formula	space group	theory	bulk modulus [GPa]
intermetallic Zr3RuZn2	No. 123	PET-OMat-S (machine-learned potential)	121
NaGeP	No. 160	LDA	44